Calculated properties

intermetallic Mg3Ag3Zn2(100) surface (space group Immm), slab thickness = 5.0 Å / PBEsol / work function: 3.9 eV
intermetallic Nb2Ru3Al(110) surface (space group P4/mmm), slab thickness = 8.8 Å / WC / work function: 4.2 eV
PdAuSb2, (10-10) film, about 15 Å thick, with Bi for the outermost Sb / r2SCAN / work function: 4.1 eV
intermetallic V3Ru(001) surface (space group Cmcm), slab thickness = 10.4 Å / r2SCAN / work function: 4.7 eV
lutetium iron germanide (LuFe4Ge2), (100) slab, thickness t ≈ 10 Å / PBEsol / work function: 4.6 eV
BaSrCuGe, (11-20) film, about 9 Å thick (on the ordered crystal's own axes) / SOGGA / work function: 2.6 eV
intermetallic TaNbW2(110) surface (space group P4/mmm), slab thickness = 6.8 Å / r2SCAN / work function: 4.8 eV
intermetallic CoPdNi(100) surface (space group C2/m), slab thickness = 21.3 Å / r2SCAN / work function: 4.6 eV
HfZr2Ru3 (space group P-3m1), (10-10) surface, 3.9 Å film / HISS / work function: 3.6 eV
intermetallic WCu4Al3(110) surface (space group P4/mmm), slab thickness = 7.8 Å / r2SCAN / work function: 4.5 eV
TiMoAl4, (001) film, about 12 Å thick ({001} on the underlying tetragonal axes) / MS1 / work function: 4.2 eV
thorium carbide (ThC), (001) slab, thickness of about 8 Å, with substitution of the outermost Th by Y / PBEsol+SOC / work function: 2.6 eV
FeCo2 (space group C2/m), (110) surface, 10.2 Å film / PBEsol / work function: 4.4 eV
indium aluminum sulfide (InAlS3), substitutional chlorine impurity at the sulfur site (site 1 of 3) in a sheet, 1 in every 24 substituted / HSE06 (remark: doubtful) / work function: 4.3 eV
intermetallic Zr2AuAg(110) surface (space group P4mm), slab thickness = 4.9 Å / BEEF-vdW / work function: 4.2 eV
intermetallic YTi2Ir2, (100) slab, slab thickness of about 8 Å, surface indexed in the ordered cell / r2SCAN / work function: 3.8 eV
Ti2NbAl9 (space group Immm), (001) surface, 11.5 Å film / PBEsol / work function: 4.5 eV
intermetallic VSn2, (0001) slab, thickness t ≈ 7 Å / r2SCAN (remark: doubtful) / work function: 4.3 eV
Ru5Ni2 (space group R-3m), (11-20) surface, 6.6 Å film / HSE03 / work function: 4.4 eV
barium palladium aluminum silicide (BaPdAlSi2) (space group I-4m2), (100) face, slab thickness = 8.6 Å / PBEsol+SOC / work function: 3.5 eV
intermetallic RhCo2(100) surface (space group P4/nmm), slab thickness = 5.2 Å / PBEsol / work function: 4.7 eV
TaH2, (111) film, about 10 Å thick / vdW-DF3-opt2 / work function: 4.4 eV
Hf3C2N(10-10) surface (space group P-3m1), slab thickness = 5.6 Å / HSE06 / work function: 4.3 eV
Ca3Pt4Ga2 (space group C2/m), (110) surface, 7.8 Å film / mTASK / work function: 2.7 eV